With PET-MAD-S 1.6 (machine-learned potential), we obtain for CdZnS2 [P-4m2] (-1.5% biaxial strain in the (001) plane) a volume per atom of 22 A^3/atom. With DFT (PBE), we obtain for Pb3SnTi2O9 (lead tin titanium oxide) [P4mm] an electron effective mass m* of 0.53 m0. Calculations on CdZnTe2 (cadmium zinc telluride) [R3m] (-2% biaxial strain in the (0001) plane) with PET-OMat-S (machine-learned potential) yield an elastic strain energy of 6.283 meV atom⁻¹ and an avg. in-plane stress (+ = tension) of -1.579 GPa. With MACE-MPA-0 (machine-learned potential), we obtain for MnZnTe2 (manganese zinc telluride) [Cm] (+1.5% biaxial strain in the (010) plane) an elastic strain energy of 2.994 meV atom⁻¹ and an avg. in-plane stress (+ = tension) of 1.022 GPa. With DFT (LDA), we obtain for hexagonal gadolinium oxide (+1.6% uniaxial strain along [0001]) a maximum site-projected spin moment of 6.877 Bohr magnetons. Calculations on Mo4Se3Te5 [P3m1] with rev-vdW-DF2 yield an E_form of -0.4 eV/atom. Calculations on Hf4Zn3 intermetallic [P6/mmm] with PET-OMat-S (machine-learned potential) (remark: without LO-TO splitting) yield a maximum zone-center phonon frequency (no LO-TO splitting) of 221 cm^-1. With DFT (LDA), we obtain for Mo3Ti3C2O4 [P-3m1] (on the lattice of Ti3Mo3C2N4) (remark: doubtful: the average over energy may be far from the value at the Fermi level itself, and can even change the other way) an electronic density of states near the Fermi level (within about 0.4 eV) of 0.508 states/eV per atom. Calculations on chalcopyrite magnesium silicon arsenide with PW91 yield a mh* (harmonic average over directions) of 0.213 m0. Calculations on MoWGeSi3 [Amm2] with DFT (PBE) yield a longest Ge–neighbour distance in the first coordination sphere of 2.675 Å. With BLYP, we obtain for Cd2ZnTe3 (cadmium zinc telluride) [I-4m2] (at 3 GPa) a volume per atom of 34 A^3/atom. In the lab, CdTe (F-43m) shows a bulk modulus of 42.4 GPa (cubic, 298 K). With DFT (r2SCAN), we obtain for zinc-blende cadmium telluride a compression modulus of 40 GPa. Calculations on MnFeCo2Ni4 intermetallic [C2/m] (-3.6% uniaxial strain along [001]) with DFT (PBEsol) yield a unit-cell edge length a of 8.569 Å, a lattice constant b of 4.911 Å, a unit-cell edge length c of 4.774 Å, a mass per unit volume of 9.212 g/cm3, a mean nearest-neighbour distance of 2.387 Å and a shortest bond length from Mn to its first coordination sphere of 2.387 Å. Calculations on Al2PAs [R3m] (+1.5% uniaxial strain along [11-20], other dimensions held) with DFT (PBE) (remark: without LO-TO splitting) yield a maximum zone-center phonon frequency (no LO-TO splitting) of 403 cm^-1. Calculations on RuNbO4 (ruthenium niobium oxide) [Cmmm] with DFT (r2SCAN) yield an electronic density of states near the Fermi level (within about 0.4 eV) of 0.476 states/eV per atom and a maximum site-projected spin moment of 0.570 Bohr magnetons. As measured, FeB (Pnma) has a formation enthalpy of -71.13 kJ/mol (298 K). With DFT (PBE), we obtain for iron monoboride (FeB) [Cmcm] an E_form of -0.4 eV/atom. Calculations on LuScSi2O7 [C2] with SevenNet-0 (machine-learned potential) (remark: without LO-TO splitting) yield a maximum zone-center phonon frequency (no LO-TO splitting) of 1070 cm^-1. With DFT (PBEsol), we obtain for HfSi2N4 [Imma] (on the lattice of GeSi2N4) an electron effective mass m* of 0.31 m0. With SevenNet-0 (machine-learned potential), we obtain for AlIn2AsSb2 [Cm] an E_form of -0.2 eV/atom. Calculations on an isolated sheet of hafnium oxide (HfO2) (-1.2% biaxial strain in its plane) with WC yield an electron affinity of 3.5 eV. With PBE+D3(BJ), we obtain for AuCdSi (gold cadmium silicide) [Fmmm] an electronic density of states near the Fermi level (within about 0.2 eV) of 0.376 states/eV per atom. Calculations on CdCoO2 [P-4m2] with DFT (PBEsol) (remark: not the ground state) yield a C12 of 115.6 GPa, a C13 of 117.5 GPa, a C33 of 120.2 GPa, a C44 of 17.58 GPa, a maximum site-projected spin moment of 2.525 Bohr magnetons and a Hill-averaged Poisson ratio of 0.437. With PET-OMat-S (machine-learned potential), we obtain for FePdB2 (iron palladium boride) [Imma] an E_form of -0.1 eV/atom. Calculations on CoNiCu2 [P3m1] with EAM (force field) yield an isotropic shear modulus μ (Hill approximation) of 60.43 GPa, a Hill-averaged Young's modulus of 158.8 GPa, a C11 of 244.6 GPa, a C12 of 120.5 GPa, a C13 of 71.76 GPa and a C33 of 263.2 GPa.